First-principles data

DFT-LDA predicts that LiAl(CN2)2 in Pnnm has an E_form of -0.73 eV/atom.

r2SCAN meta-GGA predicts that SrMg2Pd3 in P6/mmm has an E_form of -0.61 eV/atom.

r2SCAN meta-GGA gives NaBiSe2 in R-3m an E_form of -0.85 eV/atom.

r2SCAN+D4 predicts that Bi2Ge2As2Se3 in P-3m1 has an E_form of -0.21 eV/atom.